First-principles data

SCAN+rVV10 run on rhombohedral KNbO3 (R3m, #160), -4.5% biaxial strain in the (11-20) plane finished: average electron effective mass = 0.46 m₀
GLLB-SC run on S (P3_221, #154), at 1.5 GPa finished: directional harmonic mean hole mass ⟨1/mh*⟩⁻¹ = 1.513 m₀
r2SCAN+D3(BJ) run on Cu3NS4 (I-42m) finished: N(E) within ~0.2 eV of EF = 0.268 states/eV per atom
DFT-PBEsol run on Mo2WSi3C6 (P3m1) finished: computed band gap = 0.00 eV
r2SCAN+rVV10 run on NbTi2SnS8 (P3m1, #156) finished: enthalpy of formation = -1.23 eV/atom
DFT-PBEsol run on L10 NiFe (P4/mmm), +1.12% shear strain between [100] and [001] finished: average nearest-neighbor distance ⟨dNN⟩ = 2.467 angstrom, d_min(Ni–first shell) = 2.467 angstrom, distance from nickel to the furthest atom in its first coordination sphere = 2.493 angstrom
MACE-MPA-0 (machine-learned potential) run on Pb2Cd3SeTe4 (I4mm) finished: enthalpy of formation = -0.35 eV/atom
MACE-MPA-0 (machine-learned potential) run on LuSc2InN4 (P2/m, #10) finished: atomic volume = 12.2 Å³/atom
DFT-PBEsol run on In4AsSb3 (R3m, #160) finished: atomic volume = 33.0 Å³/atom
DFT-HSE06 run on Cu2InMnSe4 (I-42m, #121) finished: computed band gap = 0.00 eV
DFT-r2SCAN run on Ba6Sr5CaMg4 (C2/m, #12), +1% biaxial strain in the (010) plane finished: cell length a = 8.581 angstrom, unit-cell edge length b = 21.74 angstrom, length of lattice vector c = 8.581 angstrom, crystallographic density Dx = 2.904 g/cm³, average nearest-neighbor distance ⟨dNN⟩ = 3.820 angstrom, d_min(Mg–first shell) = 3.643 angstrom
PET-OMAD-S (machine-learned potential) run on Ir2CuAl4 (R-3m, #166), +1.5% biaxial strain in the (0001) plane, other dimensions held finished: strain energy = 7.757 meV per atom, average in-plane stress (tensile positive) = 5.558 GPa